## trinickel silicide (Ni3Si) [Pm-3m], Rh on the Ni site, 1 in every 24 substituted
PBEsol results
density of states within about 0.4 eV of the Fermi level: 0.684 states/eV per atom